When the recoil ejection of GaF from the surface of rearranged form of bare β-Ga2O3(010), then modified (O replaced by 2 F: 0.7 per nm²) (GaF (bridging ligands included) given a 16.23 eV kick normal to and out of the surface, 3 Ga-O and 1 F-Ga bonds to the surface, Ga lying 0.53 Å below the top atom, 1.37 nm² lateral cell, 0 K, one MD run) is calculated with r2SCAN molecular dynamics, the force pulling the GaF fragment back toward the surface at 9.01 fs is 5.75 eV/Å, the force pulling the GaF fragment back toward the surface at 19.04 fs is 6.31 eV/Å, the force pulling the GaF fragment back toward the surface at 29.08 fs is 4.76 eV/Å, the force pulling the GaF fragment back toward the surface at 41.99 fs is 2.66 eV/Å, the force pulling the GaF fragment back toward the surface at 55.82 fs is 2.30 eV/Å and the force pulling the GaF fragment back toward the surface at 71.67 fs is 1.57 eV/Å.